Q: What does PW91 give for modderite (cobalt monoarsenide)?
A: The near-Fermi-level density of states (DOS, window half-width ≈ 0.2 eV) is 0.597 states/eV per atom, the spin polarization around the Fermi energy is 14.37 % and the maximum site-projected spin moment is 0.257 μ_B.